Relaxed structures from a DFT study of As on Ga's site at the perfect screw dislocation in GaAs (F-43m)

They can include metastable forms and reference structures, such as a clean host or a free molecule. Learned potentials proposed many of the starting structures, and made any amorphous part.

The defect in the dipole's cell (As289Ga287), relaxed in r2SCAN:
576
Lattice="21.2493 -19.6576 2.0034 20.655 19.6576 -2.0062 0 0 16.0337" pbc="T T T"
Ga 30.112 10.234 -0.972
As 13.806 9.337 -0.761
As 27.782 9.466 -0.756
Ga 13.829 6.883 -0.679
As 25.468 6.18 -0.564
As 20.886 9.379 -0.627
Ga 16.107 10.174 -0.622
Ga 23.168 10.269 -0.579
As 16.15 12.63 -0.559
Ga 25.439 13.563 -0.594
As 18.508 6.122 -0.506
Ga 20.829 6.934 -0.497
As 23.122 12.724 -0.509
Ga 18.452 13.493 -0.487
Ga 18.54 3.668 -0.361
As 18.433 15.943 -0.331
Ga 20.739 16.787 -0.294
Ga 40.731 0.406 0.026
As 20.662 19.236 -0.03
Ga 5.79 0.483 0.113
Ga 29.994 0.555 0.301
As 25.699 -3.657 0.386
Ga 14.123 -2.956 0.381
As 5.686 2.923 0.386
Ga 35.979 3.61 0.431
Ga 28.013 -2.81 0.471
As 33.672 2.734 0.603
Ga 8.002 3.695 0.621
As 11.854 -3.882 0.693
As 8.006 6.161 0.733
As 30.401 -6.947 0.837
Ga 11.814 -6.297 0.773
Ga 31.288 6.956 0.905
As 10.327 9.4 0.983
As 31.296 9.413 0.982
As 9.463 -6.969 1.12
Ga 10.326 6.939 1.062
Ga 32.709 -6.146 1.198
As 28.942 6.254 1.217
Ga 12.657 10.173 1.21
As 32.695 -3.661 1.293
As 12.714 2.77 1.328
Ga 28.951 3.832 1.294
Ga 26.627 10.281 1.293
As 14.993 6.065 1.373
Ga 24.309 6.995 1.449
As 17.164 9.317 1.411
As 24.308 9.453 1.422
As 26.62 12.742 1.364
Ga 14.977 13.451 1.429
Ga 7.046 -2.766 1.528
Ga 15.015 3.613 1.521
As 21.996 6.151 1.524
Ga 17.303 6.883 1.474
As 19.627 10.217 1.478
As 19.639 12.814 1.539
Ga 21.971 13.548 1.524
As 4.745 -3.635 1.585
Ga 35.029 -2.925 1.583
As 26.663 2.906 1.579
As 10.709 -0.574 1.662
As 19.711 2.85 1.681
Ga 22.015 3.694 1.666
As 21.915 15.993 1.683
As 34.888 -0.48 1.904
Ga 12.941 0.36 1.919
Ga 26.606 0.438 1.897
As 17.503 -0.454 2.023
As 24.34 -0.399 1.982
Ga 2.284 0.442 2.005
Ga 19.796 0.402 1.97
Ga 37.214 0.379 2.005
As 6.958 -0.331 2.097
As 20.007 -16.803 2.293
Ga 22.309 -15.95 2.308
As 22.196 -3.692 2.287
Ga 17.571 -2.905 2.275
Ga 24.497 -2.838 2.324
As 22.283 -13.497 2.445
As 19.922 -6.988 2.442
Ga 22.231 -6.145 2.445
As 15.27 -3.752 2.403
As 37.167 2.818 2.387
Ga 4.533 3.733 2.408
Ga 17.625 -12.743 2.492
Ga 24.594 -12.66 2.517
As 17.619 -10.285 2.543
As 24.59 -10.203 2.547
Ga 19.932 -9.444 2.492
Ga 15.281 -6.205 2.539
As 15.309 -13.583 2.591
As 26.909 -6.905 2.605
As 29.266 -3.627 2.61
Ga 10.612 -2.916 2.615
Ga 26.902 -9.36 2.679
As 9.173 3.013 2.723
Ga 32.476 3.637 2.742
Ga 12.969 -9.476 2.759
As 12.971 -7.027 2.773
Ga 29.24 -6.097 2.784
As 32.477 6.102 2.836
Ga 30.027 0.606 2.907
Ga 30.118 10.249 3.039
Ga 9.077 0.607 3.068
As 11.517 6.106 3.137
As 33.916 -7.033 3.198
Ga 8.292 -6.1 3.189
Ga 11.522 3.638 3.229
As 30.128 3.01 3.252
Ga 13.835 6.916 3.336
Ga 27.784 7.011 3.277
As 13.804 9.378 3.278
As 27.791 9.467 3.272
As 8.315 -3.63 3.364
Ga 31.564 -2.912 3.359
As 25.47 6.187 3.449
Ga 16.117 10.189 3.427
As 16.143 12.647 3.446
Ga 25.436 13.554 3.411
As 18.5 6.111 3.503
Ga 20.822 6.926 3.527
Ga 23.167 10.261 3.455
As 23.121 12.714 3.504
As 36.219 -3.753 3.569
Ga 3.558 -2.814 3.649
As 16.216 2.806 3.584
Ga 18.528 3.653 3.65
Ga 25.489 3.732 3.566
As 20.886 9.373 3.58
Ga 18.444 13.516 3.561
Ga 38.519 -2.901 3.696
As 23.187 2.886 3.689
As 18.42 15.964 3.698
Ga 20.729 16.798 3.721
As 38.453 -0.45 3.947
As 27.909 -0.334 3.878
As 3.393 -0.38 3.994
As 20.96 -0.424 3.998
Ga 16.266 0.369 3.968
Ga 23.238 0.437 3.968
Ga 40.747 0.404 4.002
As 20.637 19.245 3.997
As 13.938 -0.485 4.069
Ga 5.659 0.449 4.077
Ga 33.898 0.37 4.056
As 23.479 -16.768 4.288
Ga 18.825 -15.997 4.329
As 18.738 -3.727 4.293
Ga 21.037 -2.873 4.263
As 31.664 -0.568 4.314
Ga 18.762 -6.18 4.44
As 25.691 -3.64 4.39
Ga 14.079 -2.928 4.389
Ga 27.992 -2.77 4.446
As 5.71 2.914 4.396
As 18.8 -13.541 4.474
As 25.759 -13.472 4.528
Ga 21.112 -12.697 4.458
As 21.104 -10.24 4.498
Ga 23.417 -9.399 4.534
As 16.454 -7.021 4.529
As 23.41 -6.942 4.474
Ga 35.983 3.635 4.456
Ga 14.145 -12.761 4.642
Ga 16.458 -9.476 4.564
Ga 25.725 -6.099 4.564
As 33.68 2.785 4.643
Ga 28.072 -12.654 4.699
As 14.147 -10.31 4.712
As 28.07 -10.202 4.705
As 11.746 -3.663 4.68
Ga 7.997 3.836 4.681
Ga 11.762 -6.147 4.774
As 7.984 6.257 4.758
Ga 30.395 -9.423 4.936
As 30.409 -6.969 4.852
Ga 31.284 6.939 4.906
As 10.322 9.412 4.997
As 31.292 9.4 4.985
As 9.454 -6.945 5.137
Ga 10.329 6.955 5.07
Ga 32.761 -6.298 5.199
As 28.964 6.162 5.238
As 32.804 -3.883 5.278
Ga 12.644 10.183 5.261
Ga 26.625 10.291 5.307
As 12.72 2.734 5.368
Ga 28.957 3.696 5.353
As 15.01 6.072 5.378
As 17.322 9.374 5.425
As 24.317 9.45 5.444
As 26.607 12.743 5.378
Ga 7.064 -2.807 5.503
Ga 15.028 3.607 5.536
As 21.993 6.142 5.542
Ga 17.325 6.914 5.485
Ga 24.3 6.992 5.461
Ga 19.634 10.222 5.504
As 19.632 12.679 5.533
Ga 14.979 13.447 5.453
Ga 21.945 13.524 5.532
As 4.751 -3.651 5.586
Ga 35.073 -2.956 5.592
As 26.642 2.923 5.588
Ga 9.042 0.557 5.674
As 19.711 2.849 5.686
Ga 22.018 3.691 5.677
As 21.913 15.979 5.683
As 35.139 -0.506 5.933
Ga 19.779 0.4 5.947
Ga 26.742 0.483 5.861
As 17.499 -0.463 5.972
As 6.834 -0.386 6.026
As 24.439 -0.382 5.986
Ga 37.379 0.38 6.019
Ga 12.852 0.328 6.131
Ga 2.278 0.444 6.052
As 20.006 -16.807 6.296
Ga 22.308 -15.958 6.311
As 22.209 -3.682 6.303
Ga 17.562 -2.91 6.269
Ga 24.513 -2.824 6.341
As 15.263 -3.762 6.385
As 37.194 2.814 6.388
Ga 4.53 3.732 6.39
As 22.285 -13.504 6.451
Ga 17.63 -12.733 6.504
Ga 24.595 -12.662 6.527
Ga 19.936 -9.437 6.503
As 19.928 -6.981 6.455
Ga 15.278 -6.215 6.534
Ga 22.239 -6.138 6.457
As 15.316 -13.566 6.611
As 17.624 -10.276 6.556
As 24.585 -10.208 6.554
As 26.898 -6.93 6.607
As 29.222 -3.654 6.587
Ga 12.964 -9.482 6.733
Ga 26.903 -9.387 6.681
As 12.961 -7.028 6.721
As 9.17 2.871 6.654
Ga 29.218 -6.111 6.781
Ga 10.613 -3.014 6.826
Ga 32.434 3.642 6.784
As 31.648 -0.592 6.907
As 32.461 6.106 6.85
Ga 30.117 10.234 7.048
As 10.698 -0.589 7.081
As 11.506 6.102 7.138
Ga 8.273 -6.105 7.211
Ga 31.561 -3.018 7.163
Ga 11.48 3.64 7.204
As 33.91 -7.022 7.27
As 30.125 2.87 7.335
Ga 13.837 6.889 7.34
Ga 27.776 7.019 7.251
As 13.839 9.343 7.271
As 27.79 9.466 7.269
As 8.275 -3.648 7.404
Ga 16.153 10.178 7.419
Ga 25.434 13.56 7.426
As 18.511 6.123 7.512
As 25.469 6.181 7.455
Ga 20.822 6.963 7.53
As 20.813 9.42 7.497
Ga 23.129 10.262 7.451
As 16.154 12.634 7.456
As 23.117 12.719 7.513
Ga 18.461 13.479 7.548
As 36.213 -3.757 7.607
As 16.242 2.816 7.601
Ga 25.484 3.725 7.603
Ga 38.507 -2.891 7.729
Ga 3.563 -2.823 7.651
As 23.181 2.879 7.699
Ga 18.541 3.67 7.656
As 18.438 15.933 7.693
Ga 20.738 16.786 7.724
Ga 33.802 0.328 7.857
Ga 23.231 0.431 7.944
As 3.487 -0.38 8.005
As 20.934 -0.421 7.991
As 27.785 -0.39 7.963
As 38.447 -0.448 8.025
Ga 16.428 0.38 7.971
Ga 40.731 0.406 8.044
As 20.662 19.235 7.988
As 14.187 -0.504 8.056
Ga 5.79 0.485 8.129
As 23.473 -16.764 8.301
Ga 18.837 -15.988 8.338
As 18.723 -3.721 8.298
Ga 21.024 -2.869 8.266
Ga 29.994 0.555 8.316
Ga 18.752 -6.176 8.448
As 25.699 -3.659 8.402
Ga 14.124 -2.954 8.399
As 5.687 2.924 8.402
Ga 35.979 3.609 8.448
As 18.808 -13.536 8.481
As 25.761 -13.471 8.54
Ga 21.117 -12.696 8.464
As 21.106 -10.242 8.506
Ga 23.417 -9.402 8.543
As 16.441 -7.015 8.538
As 23.41 -6.948 8.484
Ga 28.012 -2.81 8.488
Ga 16.449 -9.471 8.574
Ga 25.724 -6.112 8.571
As 33.673 2.734 8.62
Ga 8.003 3.696 8.637
Ga 14.132 -12.746 8.654
Ga 28.068 -12.631 8.744
As 14.128 -10.284 8.72
As 28.068 -10.182 8.733
As 11.856 -3.881 8.711
Ga 11.815 -6.296 8.79
As 8.007 6.162 8.75
As 30.401 -6.946 8.855
Ga 31.29 6.955 8.922
Ga 30.398 -9.411 8.951
As 10.331 9.402 8.999
As 31.303 9.412 8.999
As 9.464 -6.968 9.137
Ga 10.327 6.941 9.079
Ga 32.709 -6.146 9.217
As 28.944 6.253 9.233
Ga 12.663 10.174 9.226
As 32.695 -3.661 9.311
As 12.726 2.785 9.347
Ga 28.952 3.831 9.31
Ga 26.621 10.28 9.31
As 15.016 6.091 9.391
As 17.322 9.379 9.441
As 24.3 9.455 9.439
As 26.619 12.742 9.381
Ga 14.979 13.45 9.446
Ga 7.043 -2.767 9.546
Ga 15.03 3.633 9.537
As 21.992 6.153 9.541
Ga 17.331 6.923 9.492
Ga 24.304 6.998 9.466
Ga 19.637 10.217 9.493
As 19.625 12.673 9.546
Ga 21.934 13.516 9.541
As 4.741 -3.638 9.603
Ga 35.029 -2.925 9.601
As 26.665 2.905 9.595
As 10.712 -0.567 9.677
As 19.712 2.85 9.698
Ga 22.015 3.697 9.682
As 21.899 15.968 9.699
As 34.888 -0.48 9.922
Ga 12.946 0.37 9.934
Ga 26.606 0.436 9.914
As 17.504 -0.453 10.04
As 24.342 -0.405 9.998
Ga 2.284 0.44 10.022
Ga 19.797 0.403 9.986
Ga 37.213 0.382 10.026
As 6.957 -0.332 10.113
As 20.007 -16.803 10.311
Ga 22.309 -15.95 10.326
As 22.196 -3.693 10.304
Ga 17.572 -2.904 10.291
Ga 24.498 -2.842 10.341
As 15.272 -3.752 10.42
As 37.166 2.82 10.406
Ga 4.532 3.731 10.424
As 22.282 -13.497 10.462
Ga 17.625 -12.743 10.509
Ga 24.593 -12.66 10.535
Ga 19.932 -9.445 10.509
As 19.922 -6.989 10.459
Ga 22.231 -6.145 10.462
As 15.309 -13.584 10.608
As 17.62 -10.286 10.56
As 24.586 -10.203 10.564
As 26.908 -6.905 10.622
Ga 15.282 -6.205 10.556
As 29.265 -3.627 10.626
Ga 10.614 -2.912 10.63
Ga 26.897 -9.36 10.696
As 9.174 3.013 10.739
Ga 12.974 -9.476 10.776
As 12.973 -7.026 10.79
Ga 29.239 -6.096 10.8
Ga 32.476 3.636 10.759
Ga 30.027 0.606 10.922
As 32.478 6.102 10.853
Ga 9.076 0.608 11.085
Ga 30.122 10.248 11.052
As 33.917 -7.032 11.215
Ga 8.292 -6.099 11.206
Ga 11.523 3.641 11.246
As 11.52 6.108 11.152
As 30.128 3.01 11.269
Ga 27.784 7.009 11.292
As 13.826 9.38 11.283
As 27.797 9.465 11.281
As 8.317 -3.629 11.38
Ga 31.562 -2.911 11.375
Ga 13.838 6.919 11.351
Ga 16.148 10.19 11.426
Ga 25.43 13.549 11.426
As 18.503 6.111 11.519
As 25.47 6.186 11.463
Ga 20.816 6.954 11.535
As 20.809 9.411 11.488
Ga 23.124 10.253 11.459
As 16.143 12.646 11.465
As 23.115 12.709 11.516
As 36.219 -3.753 11.586
As 16.217 2.81 11.601
Ga 25.49 3.731 11.581
Ga 18.453 13.487 11.555
Ga 38.52 -2.903 11.714
Ga 3.545 -2.833 11.667
As 23.19 2.879 11.7
Ga 18.529 3.655 11.666
As 18.424 15.942 11.705
Ga 20.726 16.793 11.736
As 27.91 -0.334 11.894
As 38.453 -0.451 11.965
As 3.385 -0.394 12.009
As 20.961 -0.425 12.014
Ga 16.265 0.371 11.983
Ga 23.24 0.432 11.983
Ga 40.746 0.404 12.019
As 20.635 19.241 12.012
As 13.938 -0.483 12.085
Ga 5.653 0.439 12.093
Ga 33.898 0.37 12.073
As 23.479 -16.77 12.305
Ga 18.824 -15.997 12.346
As 18.738 -3.728 12.31
Ga 21.038 -2.874 12.279
As 31.665 -0.568 12.328
As 25.691 -3.641 12.408
Ga 14.08 -2.927 12.405
As 5.707 2.907 12.412
As 18.8 -13.541 12.492
As 25.759 -13.473 12.545
Ga 21.112 -12.697 12.475
As 21.103 -10.24 12.516
As 16.454 -7.022 12.545
As 23.41 -6.942 12.492
Ga 18.762 -6.181 12.457
Ga 27.992 -2.769 12.462
Ga 35.981 3.639 12.473
Ga 16.46 -9.476 12.582
Ga 23.416 -9.399 12.552
Ga 25.725 -6.1 12.581
Ga 14.146 -12.761 12.658
Ga 28.071 -12.654 12.715
As 14.149 -10.309 12.73
As 28.067 -10.202 12.719
As 11.747 -3.662 12.696
As 33.68 2.786 12.66
Ga 7.994 3.832 12.696
Ga 11.762 -6.147 12.79
As 7.983 6.254 12.773
Ga 30.39 -9.422 12.947
As 30.408 -6.967 12.867
Ga 31.284 6.939 12.922
As 10.32 9.412 13.002
As 31.292 9.4 13.002
Ga 10.328 6.954 13.084
As 9.455 -6.946 13.153
Ga 32.761 -6.297 13.214
As 32.802 -3.882 13.294
As 28.964 6.162 13.254
Ga 12.64 10.183 13.258
Ga 26.623 10.289 13.306
As 12.719 2.733 13.384
Ga 28.957 3.695 13.369
As 15.009 6.072 13.394
As 17.318 9.373 13.446
As 24.315 9.448 13.436
As 26.606 12.741 13.391
Ga 7.062 -2.81 13.519
As 21.993 6.139 13.539
Ga 17.324 6.913 13.497
Ga 24.3 6.99 13.475
Ga 19.632 10.219 13.478
As 19.632 12.675 13.547
Ga 14.978 13.447 13.469
Ga 21.944 13.522 13.542
As 4.747 -3.655 13.602
Ga 35.071 -2.955 13.607
As 26.642 2.923 13.604
Ga 15.027 3.606 13.553
Ga 9.039 0.554 13.69
As 19.71 2.847 13.701
Ga 22.017 3.688 13.679
As 21.912 15.977 13.699
As 35.138 -0.505 13.95
Ga 26.743 0.483 13.877
As 17.498 -0.463 13.987
As 6.831 -0.39 14.043
As 24.439 -0.382 14.003
Ga 19.779 0.398 13.963
Ga 37.378 0.384 14.033
Ga 12.85 0.327 14.148
Ga 2.276 0.439 14.068
As 20.006 -16.807 14.313
Ga 22.308 -15.959 14.328
As 22.21 -3.682 14.32
Ga 17.561 -2.91 14.285
As 15.263 -3.762 14.4
Ga 24.513 -2.824 14.358
As 37.193 2.817 14.404
Ga 4.529 3.729 14.406
As 22.285 -13.504 14.468
Ga 17.63 -12.732 14.521
Ga 24.596 -12.663 14.544
Ga 19.937 -9.436 14.521
As 19.928 -6.981 14.473
Ga 22.239 -6.137 14.474
As 15.315 -13.563 14.629
As 17.625 -10.276 14.574
As 24.586 -10.209 14.571
As 26.898 -6.929 14.624
Ga 15.278 -6.215 14.55
As 29.222 -3.653 14.604
Ga 12.964 -9.482 14.75
Ga 26.904 -9.387 14.698
As 12.961 -7.028 14.737
As 9.165 2.867 14.67
Ga 29.218 -6.11 14.797
Ga 10.612 -3.015 14.842
Ga 32.433 3.643 14.801
As 31.646 -0.59 14.922
As 32.46 6.107 14.868
As 10.696 -0.59 15.098
Ga 8.273 -6.106 15.225
Ga 31.56 -3.016 15.179
Ga 11.473 3.635 15.22
As 11.499 6.097 15.153
As 33.909 -7.021 15.284
Ga 27.776 7.02 15.267
As 8.275 -3.65 15.419
As 30.124 2.871 15.353
As 36.213 -3.757 15.622
As 16.24 2.813 15.618
Ga 25.483 3.725 15.618
Ga 38.508 -2.894 15.732
Ga 3.562 -2.824 15.668
As 23.177 2.884 15.71
Ga 33.801 0.328 15.873
As 3.485 -0.381 16.022
As 20.933 -0.42 16.007
As 27.785 -0.389 15.981
As 38.447 -0.45 16.034
Ga 16.427 0.378 15.987
Ga 23.229 0.435 15.958
As 14.186 -0.506 16.073
As 23.472 -16.767 16.317
As 18.723 -3.721 16.315
Ga 21.024 -2.869 16.283
Ga 18.837 -15.987 16.355
As 18.808 -13.536 16.498
Ga 21.118 -12.695 16.48
As 21.107 -10.241 16.523
As 23.41 -6.947 16.502
Ga 18.752 -6.176 16.465
As 25.762 -13.472 16.557
Ga 16.448 -9.471 16.591
Ga 23.419 -9.402 16.561
As 16.441 -7.014 16.555
Ga 25.725 -6.111 16.588
Ga 14.131 -12.745 16.671
As 14.127 -10.283 16.738
As 28.071 -10.183 16.748
Ga 28.069 -12.632 16.76
Ga 30.403 -9.411 16.963
